DFT results

1. DyFe₆Ga₆ (space group Immm): r²SCAN electrons per atom (filled shells, Ga 4p) 2.3, band centre from the Fermi level (filled shells, Ga 4p) -3.50 eV
2. YMgAl₃ (space group Cmcm): r²SCAN wavelength (dip in reflectance) 630 nm, reflectance (dip in reflectance) 58 %